We ran r²SCAN on Zr4AlN2 [P6_3/mmc, hexagonal] (remark: the magnetic order is undecided) and found that its magnetic moment per atom is 0.08 μ_B/atom. When SmSI-type HfNCl is calculated with optB86b-vdW, the magnetic moment per atom is 0.00 μ_B/atom. We ran r²SCAN on Ca3Ga2O6 [I4/mmm] and found that its magnetic moment per atom is 0.00 μ_B/atom. When RhAl2 [Fd-3m, cubic] is calculated with r²SCAN, the magnetic moment per atom is 0.00 μ_B/atom. We ran r²SCAN on Cu2BeCl4 [I-42m, tetragonal] and found that its magnetic moment per atom is 0.00 μ_B/atom. We ran r2SCAN+D4 on ordered GeSe0.25S0.75 [P-1, triclinic] and found that its magnetic moment per atom is 0.00 μ_B/atom. We ran r²SCAN on NaNbO3 [Pnma, orthorhombic] and found that its magnetic moment per atom is 0.00 μ_B/atom. We ran r²SCAN on LaYMn4Si4 [P4/mmm] and found that its magnetic moment per atom is 0.00 μ_B/atom. We ran r2SCANh on Ag8Cd4Si4SeS15 [Cm] and found that its magnetic moment per atom is 0.00 μ_B/atom. We ran HSE06 on Sr7NiTi6Ir2O24 [P1, triclinic] and found that its magnetic moment per atom is 0.00 μ_B/atom. We ran HSEsol on MoBe8Sn4Si3As16 [I-4, tetragonal] and found that its magnetic moment per atom is 0.06 μ_B/atom. We ran r²SCAN on Ti2CSb [P6_3/mmc, hexagonal] and found that its magnetic moment per atom is 0.00 μ_B/atom. We ran r²SCAN on BaGa2B2O7 [Cmcm, orthorhombic] and found that its magnetic moment per atom is 0.00 μ_B/atom. We ran r2SCAN+D4 on W2O3I4 [C2/m, monoclinic] (remark: the magnetic order is undecided) and found that its magnetic moment per atom is 0.03 μ_B/atom. When MgZn2O3 [Imm2] is calculated with HSE06, the magnetic moment per atom is 0.00 μ_B/atom. When Ca7Mg24CrO32 [C2/m] is calculated with r2SCAN0 (remark: the magnetic order is undecided), the magnetic moment per atom is 0.06 μ_B/atom.